{"formula": "PdLa₂Ca (100) surface", "sg": "Pnma", "case": "11.1 Å thin film", "xc": "HSE06", "work function [eV]": 2.69}
{"formula": "InFeSc₂ (110) surface", "sg": "P4/mmm", "case": "9.0 Å thin film", "xc": "r²SCAN", "remark": "doubtful", "work function [eV]": 4.04}
{"formula": "Sc₅SeS₅ (010) surface", "sg": "P1̄", "case": "16.4 Å thin film", "xc": "HSE12s", "work function [eV]": 3.27}
{"formula": "Sc2TaNbGe2", "sg": "P-4m2", "case": "(001) surface, 14.7 Å film", "xc": "LDA", "work function [eV]": 2.95}